| Crystal | Symmetry | Theory | Formation energy [eV/atom] | measured |
|---|---|---|---|---|
| InPb₃ | Pm3̄m | r2SCAN | 0.01 | - |
| YCdPb | I4/mmm | r2SCAN | -0.50 | - |
| BiCuOSe | P4/nmm | HSE06 | -0.69 | - |
| LiBeF₃ | Fmmm | r2SCAN+rVV10 | -3.32 | LiBeF3 (phase not stated): formation enthalpy = -394.8 kcal/mol (298 K) |